Simulation summary

crystal; symmetry; system; functional; normal strain ε_n across the shear plane at γ = 1.4% [%]; normal strain ε_n across the shear plane at γ = 3.5% [%]; normal strain ε_n across the shear plane at γ = 7% [%]; normal strain ε_n across the shear plane at γ = 10.5% [%]; normal strain ε_n across the shear plane at γ = 12.2% [%]; normal strain ε_n across the shear plane at γ = 14% [%]
Al3Sc (scandium trialuminide); Pm-3m, cubic; L1_2, 2 GPa constant triaxial tension, shear in the [11-2] direction on the (111) plane, other stress components relaxed, stress and strain referenced to the state under hydrostatic tension; r2SCAN meta-GGA; 0.0; 0.1; 0.5; 1.2; 1.7; 2.2